Simulation summary

Q: What does r2SCAN with spin–orbit coupling give for triclinic C20H13ClS (P-1)?
A: The valence spin splitting is 0.00 meV, the valence spin splitting coefficient α is 0.00 eV Å, the conduction spin splitting is 0.00 meV and the conduction spin splitting coefficient α is 0.00 eV Å.

Task: estimate the r²SCAN result for hexagonal CInNbTi (P-6m2).
Answer: volume 15.3 Å³/atom